First-principles data

We ran DFT-LDA on trigonal MgCdSSe [P3m1] (pressure: 4 GPa) and found that its mean atomic volume is 23.0 Å³ per atom. When tetragonal TbFe2B2 [I4/mmm] is calculated with PBEsol+DMFT, the maximum long-time d-shell magnetic moment in the paramagnetic phase is 0.440 μ_B, the largest unscreened (instantaneous) d-shell local moment is 1.751 μ_B and the QP mass enhancement is 1.548.